First-principles data

triclinic GaInZnSe2STe in P1
functional: PET-OMAD-S+D3(BJ) (machine-learned potential)
formation energy: -0.52 eV/atom

ε-HfH2 in I4/mmm
functional: LAK
density of states within about 0.4 eV of the Fermi level: 0.175 states/eV per atom

rhombohedral ThLiNSe in R-3m
functional: MACE-MPA-0+D3(BJ) (machine-learned potential)
lowest optical phonon at the zone centre (negative if imaginary): 82.47 cm⁻¹

tetragonal Al4Hg3InZn4 in I4mm
functional: hybrid DFT (HSE06)
calculated band gap: 0.00 eV